Stillinger-Weber (force field) run on trigonal Hg6SSe2Te3 in #156 finished: average volume per atom = 30.2 A^3/atom
LAK run on cubic Mg3Ag2Te4 in #215 finished: calculated min. direct gap = 1.574 eV
DFT (LDA) run on CoNiCu2 in P4mm, -1.2% biaxial strain in the (001) plane finished: average volume per atom = 10.4 A^3/atom
HSE06@PBE run on rhombohedral GaBN2 in #160 finished: calculated E_g = 4.18 eV